DFT results

Ge-I, Ta_Ge center, charge +1, Ta relaxed off the site, like an interstitial beside a vacancy, no free-carrier scattering
functional: PBEsol (partly with r²SCAN force constants) + T-matrix and Boltzmann transport
remark: the same calculation in r2SCAN missed its lab check on dopants that give free carriers; from a small supercell, whose images affect the defect strongly; the host's gap nearly or wholly closes in this functional; the force constants are rough; sensitive to a small gap between the defect's levels
defect concentration n_d that lowers κ_L by 10% at 300 K: 3.2e+18 cm^-3
defect concentration n_d that lowers κ_L by 50% at 300 K: 5.1e+19 cm^-3

2H-AlN, Ge_Al–Zr_Al complex, charge +1, spin 1/2, about Cs symmetry, nucleus: N with 3 Al at 1.84 to 1.88 Å and 1 Zr at 2.14 Å, 2.14 Å from the atom with the most spin
functional: PBEsol on HSE06 geometries
remark: this charge is never the stable one
¹⁴N isotropic hyperfine coupling constant: 1.91 MHz
dipolar hyperfine coupling T of ¹⁴N (A∥ = A_iso + 2T): 1.92 MHz
C_Q(¹⁴N): -0.49 MHz
Voronoi spin population of the atom: 0.052 electrons